With r2SCAN+U, we obtain for RbNa2FeO3 (Pnma) a density of 3.67 g/cm³ and a decomposition energy ΔEd (compound minus competing phases) of -11 meV per atom.

With r²SCAN, we obtain for ThCr2Si2-type BaCo2As2 a density of 6.80 g/cm³, a decomposition energy ΔEd (compound minus competing phases) of -18 meV per atom, an energy of cohesion of 4.07 eV atom⁻¹ and a Fermi-level density of states of 0.59 per eV per atom.

With r²SCAN, we obtain for Y3Ni2Cu9 (Immm, No. 71) a density of 7.48 g/cm³, a decomposition energy ΔEd (compound minus competing phases) of 44 meV per atom, an energy of cohesion of 4.24 eV atom⁻¹ and a Fermi-level density of states of 0.46 per eV per atom.

With r2SCAN+rVV10, we obtain for CrWSe4 (P-6m2, No. 187) a density of 7.40 g/cm³, a decomposition energy ΔEd (compound minus competing phases) of 81 meV per atom, an energy of cohesion of 4.40 eV atom⁻¹ and a Fermi-level density of states of 0.15 per eV per atom.

Calculations on HoFeAl5 (P4/mmm, No. 123) with r²SCAN yield a density of 4.88 g/cm³, a decomposition energy ΔEd (compound minus competing phases) of 27 meV per atom and a Fermi-level density of states of 0.28 per eV per atom.

With r²SCAN, we obtain for CuPt-ordered Ga2AsP (R3m, No. 160) a density of 4.74 g/cm³, a decomposition energy ΔEd (compound minus competing phases) of 10 meV per atom and an energy of cohesion of 3.46 eV atom⁻¹.

With r²SCAN, we obtain for CaLa2O (R-3m, No. 166) (non-spin-polarized) a density of 4.60 g/cm³, an energy of cohesion of 4.58 eV atom⁻¹ and a Fermi-level density of states of 0.95 per eV per atom.

Calculations on Mg2Rh3Si (R-3m, No. 166) with r²SCAN yield a density of 7.00 g/cm³, a decomposition energy ΔEd (compound minus competing phases) of 166 meV per atom, an energy of cohesion of 4.67 eV atom⁻¹ and a Fermi-level density of states of 0.60 per eV per atom.